Computed values

trigonal magnesium mercury nitride (MgHg2N2) (P-3m1, No. 164), neutral N-site vacancy (V(N)), 35-atom simulation cell, with respect to the elemental phases by DFT-LDA (remark: doubtful: it includes the strain energy of another functional's geometry) → defect formation energy -1.84 eV
trigonal Si3H (P-3m1, No. 164), atomically thin sheet, layer count 2 by rev-vdW-DF2 → cleaving energy 0.22 J/m2
orthorhombic TaNi3, (100) face, film thickness 4.3 Å by SevenNet-l3i5 (machine-learned potential) → surface energy γ 1.53 J/m2
tetragonal LaSi2TaO8 (I-4m2, No. 119) by DFT (PBE) → length of lattice vector a 6.932 Å, cell length c 6.031 Å
orthorhombic MgCuZn intermetallic (Imma, No. 74), Mg-site Cd (Cd(Mg)), doped with 8.33% cadmium by DFT (PBEsol) → length of lattice vector a 4.983 Å, lattice parameter b 5.059 Å, cell length c 7.010 Å, mean dopant–neighbour distance over the 16 closest atoms 2.968 Å, lattice volume change on a per-atom basis -0.028 %
NaY2CuS4 (Cmcm) by PET-OMAD-S (machine-learned potential) → ΔH_f -1.68 eV per atom
trigonal ordered ZnSe0.5Te0.5 (P3m1, No. 156) by PW91 → hole effective mass (harmonic mean over directions) 0.201 mₑ, Hill-averaged shear modulus G_H 19.11 GPa, Hill Young's modulus E_H 50.41 GPa, second-order elastic constant C11 73.60 GPa, second-order elastic constant C12 37.15 GPa
rhombohedral ordered Li3Cd0.5Zn0.5 (R-3m, No. 166), Li-site Mn (Mn(Li)) (next to 1 Cd, 10 Li and 3 Zn), substituted fraction x = 1/24 by PET-OMat-S (machine-learned potential) → substitution energy E_sub 0.74 eV
rhombohedral MgSnCS (R3m, No. 160), (11-20) face, film thickness 5.7 Å by r2SCAN meta-GGA → calculated smallest direct gap 0.486 eV
rhombohedral AuCd intermetallic (R-3m, No. 166) by optB88-vdW → density of states within about 0.2 eV of the Fermi energy 0.301 states/eV per atom, average Fermi velocity 12.18 10⁵ m/s
Cs5AgS3 (P-62m) by PET-OMAD-S+D3(BJ) (machine-learned potential) → bulk modulus 16 GPa
rock-salt zirconium mononitride, (110) face, film thickness 8.1 Å by DFT (PBE) → workfunction 2.94 eV; vs expt.: ZrN (Fm-3m): work function = 3.9 eV
rhombohedral cobalt metastannate (R-3, No. 148) by DFT-LDA → density of states within about 0.4 eV of the Fermi energy 0.655 states/eV per atom, spin polarization around the Fermi energy -98.31 %, largest single-site spin moment (m_max) 2.552 μ_B
monoclinic ordered W0.4Mo0.6 (C2/m, No. 12), (100) face, film thickness 19.4 Å by DFT (PBE) → density of states within about 0.2 eV of the Fermi energy 0.679 states/eV per atom
rhombohedral ordered In0.5Ga0.5P (R-3m, No. 166) by DFT (PBEsol) → density of states within about 0.4 eV of the Fermi energy 0.486 states/eV per atom
monoclinic ordered Ge0.2Sn0.8 (C2/m, No. 12), Sn-site Al (Al(Sn)) (site 3 of 4), substituted fraction x = 1/24 by DFT (PBEsol) → length of lattice vector a 7.759 Å, lattice parameter b 4.483 Å, cell length c 18.58 Å, mean dopant–neighbour distance over the 4 closest atoms 2.658 Å, lattice volume change on a per-atom basis -1.298 %
tetragonal IrCuAl4 intermetallic (I422, No. 97), Al-site Cd (Cd(Al)), substituted fraction x = 1/16 by LAK → density of states within about 0.4 eV of the Fermi energy 0.365 states/eV per atom
orthorhombic silicon diselenide (Ibam, No. 72), neutral native Se interstitial (Se(i)), 48-atom supercell, Si-rich conditions by PBE+D3(BJ) → defect formation energy 1.41 eV
monoclinic ordered Sb2Se0.5Te2.5 (P2/m, No. 10), atomically thin sheet, 1-layer slab by r2SCAN+D3(BJ) → electron band mass 0.12 mₑ
In2S3 (R-3c), (0001) surface, 11.9 Å film by DFT-LDA (remark: doubtful: it includes the strain energy of another functional's geometry) → surface energy γ 0.28 J/m2
PdPt (P4/nmm), (100) surface, 6.9 Å film by EAM (force field) → surface energy γ 2.13 J/m2
monoclinic sodium silver sulfide (Na2Ag4S3) (C2/m, No. 12) by r2SCAN meta-GGA → density ρ 5.251 g/cm^3, average nearest-neighbor distance ⟨d_NN⟩ 2.579 Å, length of lattice vector a 16.28 Å, lattice parameter b 4.177 Å, cell length c 11.20 Å, lattice parameter β (conventional cell) 107.8 °
ordered NiGe0.5Si0.5, film, in (001) orientation,, roughly 12 angstroms thick, using the ordered phase's crystallographic axes by DFT (PBEsol) → density of states within about 0.2 eV of the Fermi energy 0.449 states/eV per atom
monoclinic Ni2Cu3 intermetallic (C2/m, No. 12), (001) face, film thickness 3.9 Å by DFT-LDA (remark: doubtful: it includes the strain energy of another functional's geometry) → surface energy γ 2.87 J/m2